Calculations on Cu3IrSr2Ge4 (space group P-4m2) with r2SCAN yield an average volume of strontium atoms by Bader partitioning of 17.6 Å3, an average volume of iridium atoms by Bader partitioning of 23.6 Å3, an average volume of copper atoms by Bader partitioning of 15.7 Å3 and an average volume of germanium atoms by Bader partitioning of 19.9 Å3.

Calculations on Sn3Pd4Ba2Sb (space group P-4m2) with r2SCAN yield a small-sphere absorption in water over the 400–700 nm range of 30 μm²/μm³ and a small-sphere absorption in water over the 700–1350 nm range of 5.0 μm²/μm³.

With r2SCAN+rVV10, we obtain for La4P3S (space group Cmmm) an electric field gradient V_zz at S of 0.54 ×10²¹ V/m², an EFG asymmetry (S) of 0.66, a S quadrupolar coupling constant C_Q (absolute value) of 0.909 MHz and a max. NQR freq. (S) of 0.487 MHz.

Calculations on Au3Ni2Hf3 (space group P-62m) with r2SCAN yield a free-carrier plasma energy without interband screening of 3.89 eV, a lowest bare plasma energy over all polarisations of 2.64 eV, a lowest plasmon frequency of 13.47 eV, a plasmonic figure of merit −ε′/ε″ at 633 nm of 0.02, an opaque-surface solar absorptance α_sol of 42 % and a VLT (10 nm film) of 33 %.

With r2SCAN+U, we obtain for Ba3La2Cr2Ti3O15 (space group Cmmm) a C44 of 115 GPa, a C55 of 121 GPa and a C66 of 110 GPa.

With r2SCAN, we obtain for In3ZnPd2La3 (space group P-62m) an average volume of lanthanum atoms by Bader partitioning of 23.1 Å3, an average volume of palladium atoms by Bader partitioning of 26.2 Å3, an average volume of zinc atoms by Bader partitioning of 19.4 Å3 and an average volume of indium atoms by Bader partitioning of 26.0 Å3.

With r2SCAN, we obtain for Li4HP5O15 (space group P-1) a heat of formation of -2.3 eV per atom.

Calculations on C8H8FNO (space group Cc) with r2SCAN+rVV10 yield an electron mass in a direction 2° away from the perpendicular to the b–c plane of 0.79 m_0, an electron effective mass in a direction tilted 2 degrees from the c axis of 1.4 m_0 and an electron effective mass m_e* along the b direction of 3.5 m_0.

Calculations on Zn2PuNdSb2O2 (space group P4mm) with r2SCAN shifted to the HSE06 gap (remark: 4f levels left out) yield a calculated absorption onset relative to the band gap of 0.03 eV, a direct absorption onset at α = 10 μm⁻¹ of 2.42 eV, an optical absorption coefficient for vertical transitions at a wavelength of 589 nm of 6.8 per μm and a theoretical maximum power conversion efficiency of a 0.5 μm thick solar cell from direct absorption of 23.6 %.

Calculations on Y6C2Se2S (space group C2/m) with r2SCAN yield a resistivity × MFP, worst axis of 47.2 ×10⁻¹⁶ Ω m².

With r2SCAN, we obtain for Sr5Ge2As (space group I4/mcm) an interstitial electron count per f.u. of 0.35.

With r2SCAN, we obtain for Pa2ZnSi3 (space group P-6m2) a resistivity × MFP, worst axis of 23.9 ×10⁻¹⁶ Ω m².